* gas-phase reaction GeCl3 → GeCl2 + Cl: a collision-limit estimate on PBE0-D3(BJ) (remark: not checked against measurements) upper bound on log10(k∞/s⁻¹) at 200 °C -5.6, upper bound on log10(k∞/s⁻¹) at 300 °C -1.8, upper bound on log10(k∞/s⁻¹) at 400 °C 0.9
* the gas-phase reaction TaF5(PH3) → TaF5 + PH3: a collision-limit estimate on ωB97M-V//PBE0-D3(BJ) (remark: not checked against measurements) upper bound on log10(k∞/s⁻¹) at 200 °C 10.2, upper bound on log10(k∞/s⁻¹) at 300 °C 11.3, upper bound on log10(k∞/s⁻¹) at 400 °C 12.0
* gas-phase reaction Co(MeCp)(cod) → Co(cod) + MeCp, cod: 1,5-cyclooctadiene: a collision-limit estimate on r2SCAN-D4//PBE0-D3(BJ) (remark: not checked against measurements) upper bound on log10(k∞/s⁻¹) at 200 °C -21.5, upper bound on log10(k∞/s⁻¹) at 300 °C -14.0, upper bound on log10(k∞/s⁻¹) at 400 °C -8.8
* gas-phase reaction Si2Cl6 → Si(SiCl3)Cl2 + Cl: a collision-limit estimate on ωB97M-V//PBE0-D3(BJ) (remark: not checked against measurements) upper bound on log10(k∞/s⁻¹) at 200 °C -31.9, upper bound on log10(k∞/s⁻¹) at 300 °C -23.2, upper bound on log10(k∞/s⁻¹) at 400 °C -17.0
* the gas-phase reaction ZrCp2(NH2)2 → ZrCp2(NH2) + NH2: a collision-limit estimate on ωB97M(2)//PBE0-D3(BJ) (remark: not checked against measurements) upper bound on log10(k∞/s⁻¹) at 200 °C -19.3, upper bound on log10(k∞/s⁻¹) at 300 °C -12.8, upper bound on log10(k∞/s⁻¹) at 400 °C -8.3
* gas-phase reaction TaF4(NEtMe) → TaF3(NEtMe) + F: a collision-limit estimate on r2SCAN-D4//PBE0-D3(BJ) (remark: not checked against measurements) upper bound on log10(k∞/s⁻¹) at 200 °C -48.0, upper bound on log10(k∞/s⁻¹) at 300 °C -36.7, upper bound on log10(k∞/s⁻¹) at 400 °C -28.7
* gas-phase reaction Ru(C6H6)(C4H6) → Ru(C4H6) + C6H6, C4H6: butadiene: a collision-limit estimate on ωB97M-V//PBE0-D3(BJ) (remark: not checked against measurements; unsure, as CCSD(T) disagrees) upper bound on log10(k∞/s⁻¹) at 200 °C -13.5, upper bound on log10(k∞/s⁻¹) at 300 °C -7.9, upper bound on log10(k∞/s⁻¹) at 400 °C -4.0
* gas-phase reaction In(Me-amd)3 → In(Me-amd)2 + Me-amd, Me-amd: N,N'-dimethylacetamidinato: a collision-limit estimate on r2SCAN-D4//PBE0-D3(BJ) (remark: not checked against measurements) upper bound on log10(k∞/s⁻¹) at 200 °C -12.8, upper bound on log10(k∞/s⁻¹) at 300 °C -7.0, upper bound on log10(k∞/s⁻¹) at 400 °C -2.9
* gas-phase reaction ZrCl3I → ZrCl3 + I: a collision-limit estimate on r2SCAN-D4//PBE0-D3(BJ) (remark: not checked against measurements) upper bound on log10(k∞/s⁻¹) at 200 °C -19.8, upper bound on log10(k∞/s⁻¹) at 300 °C -13.5, upper bound on log10(k∞/s⁻¹) at 400 °C -9.0
* the gas-phase reaction AlEt2 → AlEt + Et: a collision-limit estimate on PBE0-D3(BJ) (remark: not checked against measurements) upper bound on log10(k∞/s⁻¹) at 200 °C 0.1, upper bound on log10(k∞/s⁻¹) at 300 °C 3.5, upper bound on log10(k∞/s⁻¹) at 400 °C 5.8
* gas-phase reaction GeCl3(OiPr) → GeCl2(OiPr) + Cl: a collision-limit estimate on ωB97M-V//PBE0-D3(BJ) (remark: not checked against measurements) upper bound on log10(k∞/s⁻¹) at 200 °C -24.1, upper bound on log10(k∞/s⁻¹) at 300 °C -16.8, upper bound on log10(k∞/s⁻¹) at 400 °C -11.8
* the gas-phase reaction CrO2(NMe2)2 → CrO2(NMe2) + NMe2: a collision-limit estimate on CCSD(T)//PBE0-D3(BJ) (remark: not checked against measurements) upper bound on log10(k∞/s⁻¹) at 200 °C -7.3, upper bound on log10(k∞/s⁻¹) at 300 °C -2.5, upper bound on log10(k∞/s⁻¹) at 400 °C 0.9
* gas-phase reaction Hf(MeCp)(NEtMe)3 → Hf(MeCp)(NEtMe)2 + NEtMe: a collision-limit estimate on PBE0-D3(BJ) (remark: not checked against measurements) upper bound on log10(k∞/s⁻¹) at 200 °C -18.4, upper bound on log10(k∞/s⁻¹) at 300 °C -11.5, upper bound on log10(k∞/s⁻¹) at 400 °C -6.8
* gas-phase reaction BiH2(CF3) → BiH2 + CF3: a collision-limit estimate on PBE0-D3(BJ) (remark: not checked against measurements) upper bound on log10(k∞/s⁻¹) at 200 °C -3.5, upper bound on log10(k∞/s⁻¹) at 300 °C 0.2, upper bound on log10(k∞/s⁻¹) at 400 °C 2.8
* gas-phase reaction Si(SiCl3)(NMe2)3 → Si(NMe2)3 + SiCl3: a collision-limit estimate on PBE0-D3(BJ) (remark: not checked against measurements) upper bound on log10(k∞/s⁻¹) at 200 °C -17.3, upper bound on log10(k∞/s⁻¹) at 300 °C -10.7, upper bound on log10(k∞/s⁻¹) at 400 °C -6.1
* the gas-phase reaction SnCl3Br → SnCl2Br + Cl: a collision-limit estimate on CCSD(T)//PBE0-D3(BJ) (remark: not checked against measurements) upper bound on log10(k∞/s⁻¹) at 200 °C -20.3, upper bound on log10(k∞/s⁻¹) at 300 °C -13.7, upper bound on log10(k∞/s⁻¹) at 400 °C -9.1